First-principles data

Task: estimate the WC result for Ga$_{4}$Se$_{3}$STe$_{2}$ in Cm (remark: doubtful).
Answer: effective mass of electrons 0.36 m0

Task: estimate the r2SCAN+D3(BJ)-ATM result for Ba2ZnO2Cl2 in C2/m.
Answer: effective mass of electrons 0.47 m0